First-principles data

[DFT-PBEsol] (010) orthorhombic Ti3AuAl2 surface (space group Cmmm, no. 65), 5.9 Å thin film: electron work function = 4.09 eV